formula & method & energy from the start [eV] \\
\hline
Si: silicon with 3 B added and 4 Si removed, in charge state −2, structure c07990 & PBEsol & -0.05 \\
HfO2: the (−111) surface of monoclinic HfO2 with 1 N and 3 H added, and 2 O removed, structure 984987 & r2SCAN meta-GGA & -2.67 \\